Simulation summary

crystal	space group	functional	remark	energy of mixing from KBi4O6I and NaBi4O6I in the P6/mmm structure [meV/atom]
KNaBi8O12I2	Immm	DFT (PBE)	doubtful: the cell and its end members may not have kept one structure	0.140